Calculated properties

| compound | symmetry | case | method | remark | result |
|---|---|---|---|---|---|
| single Y atom on freestanding monolayer 1H-WS2 with an O_S substitutional defect in the upper face | - | - | r2SCAN+rVV10 | this method missed its lab check | binding energy at the most stable site, relative to the free atom (positive = bound) 3.21 eV; penetration transition-state energy vs. free atom 2.95 eV; E_f at the lowest-energy site (μ_Y = bulk Y) 1.13 eV; energy relative to bulk Y at the transition state for passing through 7.28 eV; energy change from an adatom on the pristine sheet to the most stable site -1.23 eV; relative energy of the pass-through transition state (zero: adatom on pristine sheet) 4.93 eV |
| Cu (copper) | No. 225 | substitutional Co-Mn pair (both on Cu sites), 108-site cell, d = 3.57 Å (sites 3.57 Å apart), 4 host neighbours in common, FM-aligned moments | DFT-r2SCAN | this method missed its lab check on indium's pairs in Cu and Ag; a lower filling of the d orbitals may be missing | E_bind (> 0 attractive, < 0 repulsive) 0.012 eV |
| one Pt atom on free-standing monolayer 1H-MoS2 with two S vacancies, one in each face and as close as they can be, at 2% biaxial tension | - | - | HSE06+rVV10 on r2SCAN+rVV10 geometries | the same calculation in r2SCAN+rVV10 missed its lab check | binding energy at the most stable site, relative to the free atom (positive = bound) 5.62 eV; energy change from an adatom on the pristine sheet to the most stable site -2.60 eV |
| Ru | P63/mmc | Cl-O pair (Cl off-centre on a vacant Ru site and interstitial O), 96-site supercell, 4.22 Å apart, sharing 1 host neighbour, Cl beside 4 Ru, O beside 4 Ru | RPBE on rescaled r2SCAN geometries | not checked against measurements; may include binding to the vacancy beside Cl; the interaction reaches far, so further shells and periodic images may matter | E_bind (> 0 attractive, < 0 repulsive) 0.198 eV |
| one strontium atom on an unsupported hexagonal BN monolayer with a 21.8° tilt boundary of five- and seven-membered rings, with N-N bonds | - | - | rev-vdW-DF2 on r2SCAN+rVV10 geometries | the same calculation in r2SCAN+rVV10 missed its lab check | binding energy at the most stable site, relative to the free atom (positive = bound) 1.73 eV; penetration transition-state energy vs. free atom 3.46 eV; energy change from an adatom on the pristine sheet to the most stable site -1.51 eV; relative energy of the pass-through transition state (zero: adatom on pristine sheet) 3.68 eV |
| Rh (elemental rhodium) | No. 225 | pair of nitrogen interstitials, supercell: 108 sites, separation: 4.66 Å, shared host neighbors: none, Rh neighbors of each N: 6 | DFT-r2SCAN | not checked against measurements | E_bind (> 0 attractive, < 0 repulsive) -0.019 eV |
| single F atom on suspended graphene containing a Stone–Wales defect | - | - | RPBE-D3(0) on r2SCAN+rVV10 geometries | barely checked against measurements | adsorption energy at the most favorable site (isolated-atom reference, positive if exothermic) 2.51 eV; adsorption energy vs ½ F2 at the lowest-energy site -1.53 eV; deepest-site energy with respect to the adsorbed atom on the undefected layer -0.98 eV |
| Nb | Im-3m | H-O pair (interstitial H and interstitial O), 108-site supercell, 2.59 Å apart, sharing 2 host neighbours, H beside 4 Nb, O beside 6 Nb | RPBE on rescaled r2SCAN geometries | not checked against measurements | E_bind (> 0 attractive, < 0 repulsive) -0.059 eV |
| RuAl (ruthenium monoaluminide) | No. 221 | Mn_Al + O_i defect complex, CsCl-type structure, 108-site supercell | PBEsol on rescaled r2SCAN geometries | not checked against measurements; the lone Mn would take another site where the host is poor in Ru | binding energy (most stable structure identified, positive for attraction and negative for repulsion) 0.035 eV |
| single Si atom on free-standing graphene, V6 pore, 6 rim C–F terminations (one F per rim atom) | - | - | RPBE-D3(0) on r2SCAN+rVV10 geometries | barely checked against measurements; a lower state that displaces an atom of the sheet isn't counted | adsorption energy at the most favorable site (isolated-atom reference, positive if exothermic) 1.25 eV; deepest-site energy with respect to the adsorbed atom on the undefected layer -0.82 eV |
| one Na atom on unsupported 1H-MoS2 monolayer at 4% biaxial tensile strain with a closest pair of S vacancies split between the two faces | - | - | r2SCAN+rVV10 | this method missed its lab check | binding energy at the most stable site, relative to the free atom (positive = bound) 2.74 eV; E_f at the lowest-energy site (μ_Na = bulk Na) -1.60 eV; energy change from an adatom on the pristine sheet to the most stable site -0.60 eV |
| Ir (iridium) | No. 225 | oxygen-sulfur complex with each atom occupying its own iridium vacancy in an off-centre position, 108-site cell, pair separation 2.92 Å (lattice sites 2.72 Å apart), no host neighbours in common, CN(O–Ir) = 3, CN(S–Ir) = 4 | DFT-r2SCAN | this method missed its lab check on indium's pairs in Cu and Ag; may include binding to the vacancies beside the guests | E_bind (> 0 attractive, < 0 repulsive) 0.818 eV |
| Co | Fm-3m | Ru-O pair (Ru on Co's site and interstitial O), 108-site supercell | DFT-r2SCAN | not checked against measurements; r2SCAN overstates cobalt's moment | binding energy (most stable structure identified, positive for attraction and negative for repulsion) 0.005 eV |
| one gallium atom on free-standing monolayer 1H-MoSe2 with a vacancy of one molybdenum and all its six selenium neighbours | - | - | RPBE on r2SCAN+rVV10 geometries | the same calculation in r2SCAN+rVV10 missed its lab check; the empty opening is metastable | binding energy at the most stable site, relative to the free atom (positive = bound) 4.82 eV; energy change from an adatom on the pristine sheet to the most stable site -4.24 eV |
| one Nb atom on free-standing monolayer 1H-MoS2 with Nb in place of one Mo | - | - | RPBE on r2SCAN+rVV10 geometries | the same calculation in r2SCAN+rVV10 missed its lab check; a lower state that displaces an atom of the sheet isn't counted | binding energy at the most stable site, relative to the free atom (positive = bound) 3.40 eV; energy change from an adatom on the pristine sheet to the most stable site -1.25 eV |
| single Cd atom on freestanding monolayer 1H-MoSe2 with an O_Se substitutional defect in the upper face | - | - | rev-vdW-DF2 on r2SCAN+rVV10 geometries | the same calculation in r2SCAN+rVV10 missed its lab check | binding energy at the most stable site, relative to the free atom (positive = bound) 0.35 eV; penetration transition-state energy vs. free atom 4.91 eV; energy change from an adatom on the pristine sheet to the most stable site -0.18 eV; relative energy of the pass-through transition state (zero: adatom on pristine sheet) 5.08 eV |
| single Hf atom on freestanding 1H-phase MoTe2 monolayer with two Te vacancies on opposite faces at nearest sites | - | - | rev-vdW-DF2 on r2SCAN+rVV10 geometries | the same calculation in r2SCAN+rVV10 missed its lab check; at its deepest site the atom has taken the place of one Mo, which it pushed off | binding energy at the most stable site, relative to the free atom (positive = bound) 6.02 eV; energy change from an adatom on the pristine sheet to the most stable site -4.17 eV |
| Al (aluminium) | No. 225 | substitutional Ti-P pair (both on Al sites), cell with 108 lattice sites, actual separation 4.18 Å, nominal site separation 3.99 Å, 4 mutual host neighbours | RPBE on rescaled r2SCAN geometries | the same calculation in r2SCAN missed its lab check on indium's pairs in Cu and Ag | E_bind (> 0 attractive, < 0 repulsive) 0.122 eV |
| one Se atom on free-standing pristine monolayer 1H-MoS2 | - | - | HSE06-D3(BJ) on r2SCAN+rVV10 geometries | barely checked against measurements | adsorption energy at the most favorable site (isolated-atom reference, positive if exothermic) 1.61 eV |
| single Sc atom on freestanding monolayer 1H-TaS2 with an O_S substitutional defect in the upper face | - | - | RPBE on rev-vdW-DF2 geometries | the same calculation in r2SCAN+rVV10 missed its lab check | binding energy at the most stable site, relative to the free atom (positive = bound) 6.17 eV; penetration transition-state energy vs. free atom -2.38 eV; energy change from an adatom on the pristine sheet to the most stable site -0.51 eV; relative energy of the pass-through transition state (zero: adatom on pristine sheet) 3.28 eV |
| single O atom on suspended graphene containing a Stone–Wales defect | - | - | rev-vdW-DF2 on r2SCAN+rVV10 geometries | barely checked against measurements | adsorption energy at the most favorable site (isolated-atom reference, positive if exothermic) 3.72 eV; adsorption energy vs ½ O2 at the lowest-energy site -0.66 eV; deepest-site energy with respect to the adsorbed atom on the undefected layer -1.54 eV |
| one N atom on free-standing monolayer h-BN, six-atom hole of one ring | - | - | rev-vdW-DF2 on r2SCAN+rVV10 geometries | barely checked against measurements | adsorption energy at the most favorable site (isolated-atom reference, positive if exothermic) 5.12 eV; adsorption energy vs ½ N2 at the lowest-energy site -0.01 eV; deepest-site energy with respect to the adsorbed atom on the undefected layer -4.61 eV |